r²SCAN+rVV10 run on otherwise H-covered Si(001)-2×1, gain peak (mostly the antisymmetric stretch of H bonded to two Si) in the infrared difference spectrum (after less before, reacting groups only, field normal to the surface, 20 cm-1 line width) of the step Cl* + H* → HCl(g) (with both atoms from the first of two neighbouring top atoms that aren't dimerised (SiH-Cl and SiH-H); each site atom also has an outer H), 2.4 nm² cell (remark: not checked against measurements; this method's intensities are noisy on Si and Ge, and weak ones by twofold or more; the product may have lower forms) finished: IR intensity gain per cell, expressed as a single line of equal peak height = 5.4 km/mol
r²SCAN+rVV10 run on amorphous SiO2 with 4.1 OH per nm², gain peak (mostly the O-H stretch of hydrogen-bonded OH bonded to Si; the higher in wavenumber of 2 such) in the infrared difference spectrum (after less before, reacting groups only, field normal to the surface, 20 cm-1 line width) of the step O-H* + O-Hf(C5H5)(NMe2)2* → (O)2Hf(C5H5)(NMe2)* + HNMe2 (earlier: HfCp(NMe2)3 binds at O-H and loses NMe2 as HNMe2), 1.5 nm² cell (remark: not checked against measurements; one small patch, and a learned potential made the glass; the product may have lower forms) finished: IR intensity gain per cell, expressed as a single line of equal peak height = 15 km/mol